Calculated properties

Q: What does OFR2 give for tetragonal AlInS$_4$Zn [#82]?
A: The mean electron mass is 0.25 electron masses.

Q: What does PBEsol give for rhombohedral In$_2$LuN$_4$Sc [#166]?
A: The mean electron mass is 0.19 electron masses.

Q: What does r2SCAN give for tetragonal MgP$_4$Si$_2$Zn [#82]?
A: The mean electron mass is 0.34 electron masses.

Q: What does AK13 give for tetragonal Cd$_2$Hg$_2$PbSe$_5$ [#119]?
A: The mean electron mass is 0.29 electron masses.

Q: What does r2SCAN+D3(BJ)-ATM give for rhombohedral AtCa$_2$O$_6$Rb [#148]?
A: The mean electron mass is 0.76 electron masses.

Q: What does r2SCAN+D3(BJ)-ATM give for orthorhombic titanium orthosilicate [#30]?
A: The mean electron mass is 2.40 electron masses.

Q: What does WC give for monoclinic In$_2$O$_9$Y$_4$ [#8]?
A: The mean electron mass is 0.35 electron masses.

Task: estimate the PBEsol result for Ba2Ca4SeS5 [C2/m] (remark: doubtful).
Answer: mean electron mass 0.40 electron masses

Task: estimate the LAK result for Li5Br4F [R-3m].
Answer: mean electron mass 0.79 electron masses

Q: What does LDA give for tetragonal AuO$_4$Sb [#82]?
A: The mean electron mass is 0.46 electron masses.

Task: estimate the r2SCAN result for trigonal CuH$_6$IrK$_2$ [#164].
Answer: mean electron mass 0.71 electron masses

Task: estimate the HSE06+D3(BJ) result for HfZr2SSe5 [P3m1].
Answer: mean electron mass 0.50 electron masses